Simulation summary

β-tin Si by DFT-PBE (remark: doubtful: it includes the strain energy of another functional's geometry) => energy relative to the lonsdaleite structure 277.6 meV/atom
4H-Ge, started as P63/mmc by WC (remark: doubtful: it includes the strain energy of another functional's geometry) => energy relative to the lonsdaleite structure -7.58 meV/atom